* Al$_{5}$Fe$_{6}$Mn (Cmmm, No. 65): HSE06 average DOS within approximately ±0.4 eV of the Fermi level 0.312 states/eV per atom, near-E$_{F}$ spin polarization -21.97 %, largest on-site spin moment 3.436 Bohr magnetons
* (001) AlPtLa surface (Pnma, No. 62), t$_{film}$ = 7.8 Å: PBEsol vacuum work function 2.8 eV
* (110) GaPdZr$_{2}$ surface (P4/mmm, No. 123), t$_{film}$ = 4.3 Å: r2SCAN mean nearest-neighbour distance 2.794 Å, slab thickness between the outermost nuclei 2.255 Å, shortest nearest-neighbor distance 2.751 Å
* GaInS$_{3}$ (Cmc2$_{1}$, No. 36), free-standing 2D crystal, 2L: rev-vdW-DF2 cleavage energy E$_{cl}$ 0.3 J m-2
* (010) RhTaP surface (Pnma, No. 62), t$_{film}$ = 3.7 Å: MACE-MPA-0 (machine-learned potential) E$_{surf}$ 1.9 J m-2
* Sc6ZnGeN8 (P-42m), As substituting for N (next to 1 Ge and 3 Sc), 1 in 16: HSE06 lattice constant a 4.935 Å, c 9.350 Å, average bond length at the dopant site (4 nearest neighbors) 2.459 Å, lattice volume change on a per-atom basis 3.971 %
* SnZn$_{2}$GeAsSb$_{3}$ (P1, No. 1): rSCAN (remark: doubtful: it includes the strain energy of another functional's geometry) formation enthalpy -0.1 eV atom⁻¹
* (001) Al$_{2}$Ni$_{3}$Co$_{2}$ surface (C2/m, No. 12), t$_{film}$ = 11.2 Å: PBEsol vacuum work function 4.3 eV
* CsTlIn2I4 (P2/m), neutral I vacancy (next to 1 Cs, 3 In and 2 Tl), 32-atom cell, from the pure elements: PBEsol defect formation enthalpy ΔH$_{f}$ 2.8 eV
* (010) Zn$_{2}$SrCs$_{2}$S$_{4}$ surface (C2/m, No. 12), t$_{film}$ = 6.1 Å: r2SCAN E$_{surf}$ 0.6 J m-2
* Sn$_{3}$Au$_{8}$Ca$_{3}$ (P$\bar{1}$, No. 2), neutral O interstitial, 28-atom host supercell: optPBE-vdW average DOS within approximately ±0.4 eV of the Fermi level 0.361 states/eV per atom
* ScPt2Si (Cmcm), (110) surface, 3.4 Å film: mBEEF (remark: doubtful: it includes the strain energy of another functional's geometry) E$_{surf}$ 1.6 J m-2
* GeAs$_{2}$Te$_{4}$ (R$\bar{3}$m, No. 166), W at the Ge position, 1/4 substitution: rVV10 (remark: doubtful: the moment doesn't fit the electron count, so bands are partly filled on this k-mesh) net spin magnetic moment per cell 2.521 Bohr magnetons, largest on-site spin moment 1.716 Bohr magnetons
* (001) Ti$_{2}$GeO$_{6}$ surface (C2/c, No. 15), t$_{film}$ = 10.1 Å: PBEsol electron affinity χ 4.6 eV
* Li$_{2}$PtF$_{6}$ (lithium hexafluoroplatinate(IV)) (P4$_{2}$/mnm, No. 136), (100) face, t$_{film}$ = 9.3 Å: HSE06 ionisation energy 9.0 eV
* (100) ZrScSi surface (P4/nmm, No. 129), t$_{film}$ = 12.0 Å: r2SCAN+rVV10 average DOS within approximately ±0.2 eV of the Fermi level 0.873 states/eV per atom
* Au (Fm-3m), Rh substituting for Au, 1 in 27: LDA (remark: doubtful: it includes the strain energy of another functional's geometry) energy of substitution 0.4 eV
* AgAu$_{2}$ (Cmcm, No. 63): PBEsol average DOS within approximately ±0.4 eV of the Fermi level 0.272 states/eV per atom
* Bi$_{5}$SbSe$_{3}$Te$_{6}$ (Cm, No. 8): SCAN+rVV10 computed band-gap energy 0.3 eV
* (001) TiWHf$_{2}$O$_{8}$ surface (Immm, No. 71), t$_{film}$ = 10.1 Å: r2SCAN mean nearest-neighbour distance 1.975 Å, slab thickness between the outermost nuclei 9.181 Å, shortest nearest-neighbor distance 1.841 Å
* Ti5CN4 (I4/mmm): PBEsol formation enthalpy -1.7 eV atom⁻¹
* (11$\bar{2}$0) SnPb$_{4}$S$_{4}$Te surface (R3m, No. 160), t$_{film}$ = 4.2 Å: rSCAN (remark: doubtful: it includes the strain energy of another functional's geometry) E$_{surf}$ 0.2 J m-2
* (11$\bar{2}$0) NiSrSi$_{2}$ surface (R3m, No. 160), t$_{film}$ = 5.8 Å: HSE06 (remark: doubtful) vacuum work function 3.4 eV
* BaLi$_{2}$GeO$_{4}$ (I$\bar{4}$2m, No. 121): SevenNet-0 (machine-learned potential) frequency of the lowest Γ-point optical mode (negative values denote imaginary frequencies) 127.9 cm⁻¹
* Sr3Ca3As4P2 (P-62m), Sn substituting for P, 1 in 6: r2SCAN+D3(BJ)-ATM (remark: doubtful) net spin magnetic moment per cell 0.500 Bohr magnetons, largest on-site spin moment 0.089 Bohr magnetons
* B$_{2}$NAs (C2, No. 5), free-standing 2D crystal, thickness 1 layer: HSE06@PBE electron affinity χ 3.5 eV
* ordered In$_{0.375}$Ga$_{0.625}$As (Pm, No. 6), neutral antisite Ga on the In sublattice (site 3 of 3), 32-atom supercell, referenced to the pure elements: LDA (remark: doubtful: it includes the strain energy of another functional's geometry) defect formation enthalpy ΔH$_{f}$ -0.1 eV
* SrMg4 (I4/m), (101) surface, 12.8 Å film: HISS vacuum work function 3.5 eV
* rock-salt YP (Fm-3m), Te substituting for P, 1 in 16: r2SCAN lattice constant a 5.712 Å, average bond length at the dopant site (6 nearest neighbors) 2.991 Å, lattice volume change on a per-atom basis 1.647 %
* TiNbCSn (P-3m1), neutral Nb vacancy, 32-atom cell: r2SCAN average DOS within approximately ±0.4 eV of the Fermi level 0.469 states/eV per atom
* Cu2ZnSnS4 (I-4), Au substituting for Sn, 1 in 4: optB86b-vdW (remark: doubtful: it includes the strain energy of another functional's geometry) energy of substitution 2.0 eV
* Bi$_{6}$O$_{3}$GeS$_{5}$ (Cmme, No. 67), intermediate defect pair: rVV10 (remark: doubtful) net spin magnetic moment per cell 2 Bohr magnetons, largest on-site spin moment 0.325 Bohr magnetons